Simulation summary

Compound & System & Functional & log10 of the rate constant of the forward reaction in s⁻¹ at 200 °C & log10 of the rate constant of the forward reaction in s⁻¹ at 300 °C & log10 of the rate constant of the forward reaction in s⁻¹ at 400 °C & log10 k_b (s⁻¹ per site, unit coverages) at 300 °C & Common logarithm of the reaction probability per surface collision from the gas phase at 300 °C, layer blocking not included \\
\hline
the reaction AlH(CH3)2* → Al(CH3)2* + H* on Al/Sc-terminated Al3Sc(111) precovered with 8.6 CH3 per nm² & 1.16 nm² cell & harmonic transition-state theory on RPBE//rev-vdW-DF2 & -3.3 & -0.7 & 1.2 & 3.7 & -18.3 \\